Computed values

1. model native oxide of Cu: Cu₂O(100), bridging OH coverage 5.6 per nm², reaction RuCpEt(CO)2 → C9H9O2Ru* + H* (by C-H scission; RuCpEt(CO)2 = dicarbonyl(cyclopentadienyl)(ethyl)ruthenium), lateral cell area: 1.43 nm²: r2SCAN+rVV10 (remark: not checked against measurements) reaction energy (from the separated reactants to the adsorbed products, with the surface annealed) -0.78 eV
2. reaction MoF* → Mo* + F* on Mo(110) precovered with 10.7 F per nm², simulation cell of 1.12 nm² in the surface plane: optB88-vdW//rev-vdW-DF2 (remark: the same calculation in rev-vdW-DF2 missed its lab check on clean surfaces' barriers; the layer has a lower arrangement that the search missed; the saddle has no imaginary mode on a rigid slab; the layer rearranges into a higher form than its reference, and a lower one may exist) energy of the transition state less that on the clean surface, both relative to the gas 0.61 eV
3. the reaction Ru(C6H6)(tmm)(g) + 4 O2(g) → Ru(s) + C6H6(g) + 4 CO2(g) + 3 H2(g), tmm: trimethylenemethane: ωB97M(2) with measured sublimation enthalpies (remark: the same calculation in ωB97M-V missed its lab check) reaction enthalpy at 298 K -17.74 eV
4. underdense amorphous InGaZnO₄ of density 5.53 g/cm³, Ga atom (bonded to 4 O; 3.94 Å from the defect) at interstitial H (charge -1; as H on metal; nearest metals In at 1.9 Å, In at 2.0 Å, In at 3.6 Å, In at 3.7 Å and In at 3.7 Å): LAK on r2SCAN geometries (remark: such values missed their lab check; a learned potential made the glass; usually not the lowest form at this charge) quadrupole coupling C_Q of ⁷¹Ga 14.1 MHz
5. MgO [Fm-3m], vacancy of Mg, charge 0, spin 1, about D4h symmetry, nucleus: O with 5 Mg at 2.14 to 2.23 Å, with the most spin, mean of 2 alike: HSE06 (remark: HSE06, which gave the structure, may spread the hole too far) net p spin on the atom (in its PAW sphere) 0.627 electrons
6. vacant O site with nitrogen introduced, located close to where amorphous Al₂O₃ meets the (001) face of bixbyite In₂O₃, 2.4 Å inside the bixbyite In₂O₃ layer, measured from interface 1: HISS (remark: one site in one model; a metastable level in HSE06; the same calculation in HSE06 missed its lab check) transition level above valence band of bixbyite In2O3 (+3/+2) 2.07 eV, transition level above valence band of bixbyite In2O3 (+2/+1) 2.35 eV, transition level above valence band of bixbyite In2O3 (+1/0) 1.77 eV
7. protolytic elimination of HBr from TaBr₅ + HI to form TaBr₄I in the gas phase: CCSD(T)//ωB97X-D3(BJ) (remark: the same calculation in ωB97M-V missed its lab check on transition metals' reaction enthalpies) reaction enthalpy at 298 K 7.6 kJ/mol
8. reaction Cu(P(CH3)3)(Cp)* → Cu(Cp)* + P(CH3)3* on Al-terminated θ-CuAl2(001): RPBE//rev-vdW-DF2 (remark: this method puts whole depositions too far uphill) reaction energy (each species adsorbed separately) -0.67 eV
9. SiO₂(101) (α-cristobalite, single SiOH: 4.9 nm⁻²), O atom (in Cl2H2MoO2; bonded to H and Mo; one of 2 alike) of the adsorbed product of the step O-MoCl3(OH)* + H2O → O-MoCl2(OH)2* + HCl (earlier: MoCl5 binds at O-H and loses Cl as HCl, then H2O replaces the grafted group's Cl with OH, releasing HCl), θ = 0.61 nm⁻²: r2SCAN on r2SCAN+rVV10 geometries (remark: the product may have lower forms) Bader charge of O (ground state) -1.08 e, Bader charge of O (with the core hole, counting its charge) -0.74 e, adsorbate's gain of Bader electrons with the core hole (which overstates the charge transfer) 0.19, range of the initial-state O 1s shifts over the like atoms (highest less lowest) 0.16 eV
10. aqueous cleavage of the Si-O bond of Si(OSiH3)2(CH3)-OSiH3 (a cluster model of a low-k organosilicate) by HF with acetic acid, microsolvated by 3 additional H2O, c(preassociated etchant) = 1 mol/L, associative path: ωB97M-V/C-PCM//B3LYP-D4 (remark: this method missed its lab check; the change with temperature is unreliable) log10 of the Eyring rate per bond in s⁻¹ (80 °C, 1 mol/L of preassociated etchant) -1.0
11. HNMe2 adsorbed on bare AlN(10-10), coverage 1.08 per nm², intact: r2SCAN+rVV10 deformation energy of the surface 0.21 eV, deformation energy of the adsorbate 0.09 eV, interaction energy of the deformed adsorbate and surface -2.57 eV, nonlocal dispersion term of the adsorption energy -0.29 eV
12. Mg₂Cu [Fddd], a < b < c: RPBE (remark: not checked against measurements) squared Drude plasma energy (along a) 39.7 eV², squared Drude plasma energy (along b) 34.0 eV², squared Drude plasma energy (along c) 28.7 eV²
13. imidazole adsorbed on β-Si3N4(0001) with 6.0 NH2 and 6.0 NH per nm², non-dissociative adsorption, θ = 0.67 nm⁻²: RPBE-D3//r2SCAN+rVV10 (remark: not checked against measurements) adsorption energy (negative if bound) -0.61 eV
14. reaction Ti(CH3CH(CH3)O)4(NH)* → Ti(CH3CH(CH3)OH)(CH3CH(CH3)O)3N* on N/Ti-terminated TiN(100): optB88-vdW//rev-vdW-DF2 (remark: the same calculation in rev-vdW-DF2 missed its lab check) activation barrier from the adsorbed reactant 1.42 eV
15. intermediate in the aqueous cleavage of the Ge-N bond of Ge(OH)3-NH2 (a cluster model of the oxidised surface of a nitride of Ge) by HF with H3O⁺, 3 further explicit waters, etchant at 1 mol/L, its parts already together, associative path; at this point: adduct: B3LYP-D4/C-PCM Ge-N distance (bond to the leaving group) 2.021 Å, Ge-F distance (new bond) 1.870 Å, angle between the new bond and the bond to the leaving group 178 degrees
16. amorphous In-Ga oxide (In:Ga = 3:1), Ga atom (bonded to 4 O at 1.86 to 1.97 Å), defect-free, quenched sample 2: r2SCAN (remark: such values missed their lab check; a learned potential made the glass; the sign means little, as η is near 1) quadrupole coupling C_Q of ⁷¹Ga 29.9 MHz, field-gradient asymmetry η 0.97
17. B-doped wurtzite AlN with B on 20.8% of cation sites, fully relaxed, single Al₃₈B₁₀N₄₈ SQS: HSE06 (remark: the same calculation in r2SCAN+rVV10 missed its lab check) electromechanical coupling kt² 3.4 %
18. gaseous Ti(NMe2)⁺, triplet, cation of: (dimethylamido)titanium: r2SCAN-D4//ωB97X-D3(BJ) (remark: the singlet is spin-contaminated, so the true gap is probably about twice this) electronic energy of the singlet relative to the triplet 0.46 eV
19. WSi₂ [I4/mmm], vacancy-assisted Au migration, on the Si sublattice, in a pair with one Si vacancy: PBEsol on r2SCAN geometries (remark: not checked against measurements; may not be converged with the cell's size) solute-vacancy binding energy (positive if they attract) -0.19 eV
20. wz-AlN:Ca,Zr with 16.7% Ca and 16.7% Zr as percentages of all cation sites, (0001) film, -1% epitaxial strain, one Al₃₂Ca₈Zr₈N₄₈ SQS supercell: r2SCAN+rVV10 (remark: this method missed its lab check) electromechanical coupling kt² 8.6 %
21. cubic diamond (C), substitutional Ti, lowest-energy configuration for each charge state: r2SCAN lowest principal value of the elastic dipole (positive if it expands the crystal) (charge -1, Fermi level at the valence band top) 32.7 eV, middle principal value of the elastic dipole (positive if it expands the crystal) (charge -1, Fermi level at the valence band top) 32.7 eV, highest principal value of the elastic dipole (positive if it expands the crystal) (charge -1, Fermi level at the valence band top) 41.0 eV
22. gaseous C2F, name: fluoroethynyl radical: B2GP-PLYP-D3(BJ)//ωB97X-D3(BJ) (remark: not checked against measurements) vertical ionization energy 11.53 eV, vertical electron affinity 3.09 eV, anion vertical detachment energy 3.49 eV
23. Zr-doped wurtzite GaN with Zr on 6.25% of cation sites and charge-compensating vacancies on 2.08% of cation sites, unstressed, one Ga₄₄Zr₃N₄₈ SQS, +P to −P along the lowest unconstrained path located, 48 f.u. switched: r2SCAN (remark: not checked against measurements) switching barrier 97.9 meV per formula unit
24. pair of neutral H and Kr atoms in vacuum, lowest-lying state found, measured from the free-atom dissociation limit: scalar-relativistic PBE0 (remark: not checked against measurements) interaction energy (2 Å apart) 0.479 eV, interaction energy (2.2 Å apart) 0.273 eV, interaction energy (2.4 Å apart) 0.154 eV, interaction energy (2.6 Å apart) 0.085 eV
25. the gas-phase dissociative ionization e⁻ + S(OH)(OEt) → S(OH)⁺ + OEt + 2 e⁻: PBE0-D3(BJ)//ωB97X-D3(BJ) (remark: not checked against measurements; a structure keeps a stray imaginary mode) thermochemical threshold energy at 0 K 11.95 eV
26. reaction Sc(N(CH3)2)* + H* → Sc* + HN(CH3)2* on Al/Sc-terminated Al3Sc(111): harmonic transition-state theory on optB88-vdW//rev-vdW-DF2 (remark: the same calculation in rev-vdW-DF2 missed its lab check on barriers; the saddle is only one stage's, and another may be higher; DFT didn't follow the whole path) log10 of the forward rate constant in s⁻¹ (200 °C, per site at unit coverages) 0.3, log10 of the forward rate constant in s⁻¹ (300 °C, per site at unit coverages) 2.7, log10 of the forward rate constant in s⁻¹ (400 °C, per site at unit coverages) 4.5, log10 of the backward rate constant in s⁻¹ (300 °C, per site at unit coverages) 12.7
27. bis(1-dimethylamino-2-methyl-2-propoxo)nickel adsorbed on hydroxylated α-Al2O3(0001), with 15.3 bridging OH per nm², non-dissociative adsorption, θ = 0.73 nm⁻²: ωB97M-V//r2SCAN+rVV10 (remark: not checked against measurements) adsorption energy (negative if bound) -1.34 eV
28. gaseous IrF2Cl, name: chlorodifluoroiridium: ωB97M-V//ωB97X-D3(BJ) ground-state spin multiplicity 3
29. reaction SnH₂(NH₂)(g) + e⁻ → SnH(NH₂)⁺(g) + H⁻(g) + e⁻: CCSD(T)//ωB97X-D3(BJ) (remark: not checked against measurements) thermochemical threshold energy at 0 K 9.27 eV
30. monoclinic ZrO₂ [P2₁/c], As at the O position, at the 4e position, surrounded by 3 zirconium and 1 oxygen atoms averaging 2.21 Å away: DD-RSH-CAM (remark: an unsure finite-size correction; this method missed its lab check) transition level above valence band (+5/+3) 2.94 eV, transition level below conduction band (+5/+3) 3.34 eV
31. oxygen at the coincidence-lattice interface of molybdenum (110) with the tantalum-terminated (0001) face of WC-type TaN, most stable interstitial site, one solute atom per 1.05 nm², matched at 15:14 surface cells, rotated by 0.4°, TaN strained by 1.4% and -0.7%: r2SCAN (remark: not checked against measurements; an idealized interface, with no sites tried inside the TaN) segregation energy from an interstitial site in bulk Mo (negative if bound) -2.62 eV
32. amorphous TiO₂ film surface with an areal OH density of 4.1/nm², H2O adsorbed on a full inhibitor layer of acetic acid (bound by AcOH + OH* → C2H3O2* + H2O; 4.1 per nm²), lateral cell area: 1.46 nm²: r2SCAN+rVV10 (remark: includes a rearrangement of the surface; one patch of a glass that a learned potential made) change in the cell's dipole moment on adsorption (positive if its positive end points outward) 0.01 e Å, zero-point correction to the adsorption energy 0.10 eV, harmonic entropy of adsorption (250 °C, 1 bar) -169 J/(mol K)